Q: What does PBEsol give for an O-on-H substitution (O_H) (2-fold site) in tetragonal K2MgH4 (space group I4/mmm) (+3.6% equibiaxial strain parallel to (001), O doping level 12.5%)?
A: The total spin moment per cell is 1 μB and the maximum spin magnetic moment on a single atom is 0.152 μB.

Q: What does PBE give for a Sn-on-Al substitution (Sn_Al) in rhombohedral ScAlAs2 (space group R-3m) (1 out of 7)?
A: The lattice parameter a is 3.831 angstrom, the c is 19.09 angstrom, the mean distance between the dopant and its 6 nearest neighbours is 2.837 angstrom and the volume change per atom is 2.668 %.

Q: What does r2SCAN give for the cubic CaCd3(111) surface (space group Pm-3m) (10.5 Å thick layer)?
A: The density of states within about 0.2 eV of the Fermi energy is 0.554 states/eV per atom.

In the lab, bulk CuAlSe2 (I-42d) shows a band gap of 2.67 eV (direct).
Task: estimate the RPBE result for the chalcopyrite CuAlSe2(110) surface (10.0 Å thick layer).
Answer: computed VBM–CBM gap 1.3 eV

Q: What does PBE+D3(BJ) give for monoclinic TaZrTeS3 (space group Pm)?
A: The average nearest-neighbor distance around S (CN = 3) is 2.514 angstrom and the average nearest-neighbor distance around Te (CN = 3) is 2.832 angstrom.

Q: What does PBE give for the trigonal CdZnSe2(11-20) surface (space group P3m1) (6.3 Å thick layer)?
A: The ionization potential is 5.8 eV.

Q: What does LDA give for the (11-20) surface of InBP2 (space group P3m1) (3.6 Å film)?
A: The computed VBM–CBM gap is 0.8 eV.

Task: estimate the r2SCAN result for a vanadium-on-Si substitution (site 2 of 2) in trigonal ZrSiC2 (space group P3m1) (1 out of 8).
Answer: lattice parameter a 3.337 angstrom, c 11.10 angstrom, mean distance between the dopant and its 4 nearest neighbours 2.002 angstrom and volume change per atom 0.202 %